DFT results

Crystal & System & Method & Remark & Core-level C 1s binding-energy shift (relative to C bonded to 2 C in gaseous hexyne) [eV] \\
\hline
amorphous SiO$_2$ surface at a coverage of 4.1 Si-CH$_3$ groups per nm² & C atom (in C6H10; bonded to 2 C, and to Si of the surface) of reacted 3-hexyne (turned into C7H13 (with CH3 from the slab, on Si)), surface concentration Γ = 0.69 nm⁻² & PBEsol ΔSCF on r2SCAN+rVV10 geometries & not checked against measurements; one small patch, and a learned potential made the glass; other products may be lower & -1.22 \\